Computed values

Task: estimate the r2SCAN meta-GGA result for orthorhombic MgCuP [Pnma].
Answer: field gradient Vzz (Mg) -0.51 ×10²¹ V/m², field gradient's asymmetry (Mg) 0.50, quadrupole coupling size (Mg) 2.44 MHz, highest NQR line (Mg) 0.702 MHz, field gradient Vzz (Cu) 0.63 ×10²¹ V/m² and field gradient's asymmetry (Cu) 0.25

Task: estimate the r2SCAN meta-GGA result for hexagonal Ta2Ni3Zn [P63/mmc].
Answer: nearest neighbours (Ni–Ni) 2.36 Å, nearest neighbours (Ni–Zn) 2.41 Å and nearest neighbours (Ta–Ni) 2.77 Å

Task: estimate the r2SCAN meta-GGA result for monoclinic Cs2Ca3(SO4)4 [P21/c].
Answer: field gradient Vzz (Cs) 7.63 ×10²¹ V/m², field gradient's asymmetry (Cs) 0.81, quadrupole coupling size (Cs) 0.633 MHz and highest NQR line (Cs) 0.126 MHz

Task: estimate the r2SCAN+rVV10 result for C15H9BrN2O [P-1].
Answer: elastic constant (C24) 4.1 GPa, elastic constant (C25) 2.5 GPa, elastic constant (C26) 1.4 GPa, elastic constant (C34) 13.2 GPa, elastic constant (C35) 6.6 GPa and elastic constant (C36) 5.4 GPa

Task: estimate the r2SCAN meta-GGA result for orthorhombic Na3IrO4 [Cmmm].
Answer: bulk over shear modulus 1.65, longitudinal sound speed 5.19 km/s, transverse sound speed 3.00 km/s, mean sound speed 3.33 km/s, Debye temperature 439 K and minimum lattice thermal conductivity 1.2 W/(m K)

Q: What does r2SCAN meta-GGA give for Sr2CaTeO6 [R-3]?
A: The mean Bader charge (Sr) is 1.64 e, the mean Bader charge (Ca) is 1.58 e, the mean Bader charge (Te) is 3.44 e and the mean Bader charge (O) is -1.38 e.

Task: estimate the r2SCAN meta-GGA result for Y2Co4Si3P [P4mm].
Answer: log moment slope with log volume 3.32 and hydrostatic bulk modulus 154 GPa

Task: estimate the r2SCAN meta-GGA result for NbRu2Zn [P4/mmm].
Answer: permittivity at 633 nm (ε1) 26 and permittivity at 633 nm (ε2) 28

Q: What does r2SCAN+U give for NaPuO2 [C2/c]?
A: The other spins edge below the valence band top is 3.10 eV and the other spins edge above the conduction band bottom is 0.41 eV.

Task: estimate the HSE06 hybrid DFT result for tetragonal Ho4RuBr5 [P42/nnm] (remark: 4f levels left out).
Answer: computed least direct gap 0.87 eV

Q: What does r2SCAN meta-GGA give for cubic CuCr4SnSe8 [F-43m]?
A: The electrons per atom (filled shells, Cu 3d) is 9.8, the band centre from the Fermi level (filled shells, Cu 3d) is -2.20 eV, the electrons per atom (filled shells, Cr 3d) is 4.7, the band centre from the Fermi level (filled shells, Cr 3d) is -2.85 eV, the electrons per atom (filled shells, Sn 5s) is 1.5 and the band centre from the Fermi level (filled shells, Sn 5s) is -7.71 eV.

Q: What does r2SCAN meta-GGA give for orthorhombic NH4LiBeF4 [Pna21]?
A: The computed band gap is 7.65 eV.

Q: What does r2SCAN+U give for Na2PbNiO4 [P2/m]?
A: The hole mass (along b) is 0.75 m_e.

Task: estimate the r2SCAN meta-GGA result for tetragonal La2Mg [I4/mmm].
Answer: field gradient Vzz (La) 2.88 ×10²¹ V/m², field gradient's asymmetry (La) 0.00, quadrupole coupling size (La) 14.3 MHz, highest NQR line (La) 3.07 MHz, field gradient Vzz (Mg) -0.24 ×10²¹ V/m² and field gradient's asymmetry (Mg) 0.00

Q: What does r2SCAN+U give for trigonal Sr3NiOs2O9 [P-3m1]?
A: The mean Bader charge (Sr) is 1.65 e, the mean Bader charge (Ni) is 1.42 e, the mean Bader charge (Os) is 2.32 e and the mean Bader charge (O) is -1.22 e.

Q: What does r2SCAN meta-GGA give for Ca2Pd5Si3 [Ibam]?
A: The mean Bader basin volume (Ca) is 13.4 Å³, the mean Bader basin volume (Pd) is 21.8 Å³ and the mean Bader basin volume (Si) is 14.7 Å³.

Task: estimate the r2SCAN meta-GGA result for TiVNi [P4/nmm] (remark: With all its spins parallel, the crystal lies 4.8 meV per spin above this order in r2SCAN, which is far less than in the model. So its spins don't follow the model, and none of these values can be relied on).
Answer: Curie Weiss temperature -267 K

Q: What does r2SCAN meta-GGA give for tetragonal TiNb2AuN [P4/mmm]?
A: The resistivity times mean free path along worst axis is 22.2 ×10⁻¹⁶ Ω m².

Task: estimate the r2SCAN+U shifted to the HSE06 gap result for rhombohedral Ti3NbV2(PO4)6 [R3].
Answer: refractive index at long wavelengths 1.94, electronic permittivity 3.76, refractive index at 589 nm 1.67, birefringence at long wavelengths 0.359, birefringence at 589 nm 0.181 and onset of direct absorption at 1 per μm 1.28 eV

Q: What does r2SCAN meta-GGA give for orthorhombic NaCa4(BO3)3 [Ama2]?
A: The elastic constant (C44) is 45.6 GPa, the elastic constant (C55) is 27.9 GPa and the elastic constant (C66) is 45.2 GPa.

Task: estimate the r2SCAN meta-GGA result for AgHg2PO4 [Pbam].
Answer: shear modulus 26.0 GPa, Young's modulus 69.4 GPa, Poisson ratio 0.34, density 8.02 g/cm³, hydrostatic bulk modulus 62.3 GPa and universal anisotropy index 1.3

Q: What does r2SCAN+rVV10 give for monoclinic LiPaBr6 [C2/m]?
A: The energy of formation is -1.62 eV per atom.

Q: What does r2SCAN+rVV10 give for KGdSiTe4 [P21]?
A: The sizes of spin moments (with spin-orbit coupling, Gd) is 7.02 μB and the net spin moment (with spin-orbit coupling) is 6.98 μB per formula unit.

Task: estimate the r2SCAN meta-GGA result for Ag2GaAlO4 [I-4].
Answer: electron density of states mass 0.31 m_e, effective density of conduction states at 300 K 4.2e+18 per cm³, distance to the next conduction band 4.92 eV, hole mass 3.4 m_e, hole density of states mass 12 m_e and effective density of valence states at 300 K 1.1e+21 per cm³